First-principles data

We ran LDA+U on tetragonal VTi$_{3}$O$_{8}$ (space group P-4m2) and found that its magnetic moment is 0.08 μB per atom.

We ran PBE on MnKO₂ (space group I4̄2d) and found that its max. atomic spin moment m$_{s}$ is 3.092 μ_B.

We ran rev-vdW-DF2 on hexagonal Ni$_{6}$ScAsP$_{3}$ (space group P-6m2) (-1.2% uniaxial strain along [0001]) and found that its density of states within about 0.4 eV of the Fermi energy is 0.550 states/eV per atom, its total energy per atom referenced to zero strain is 1.028 meV atom⁻¹ and its σ (uniaxial, tension positive) is -1.999 GPa.

We ran HSE06 on a 2D sheet of scandium sesquitelluride and found that its computed electronic band gap is 1.14 eV.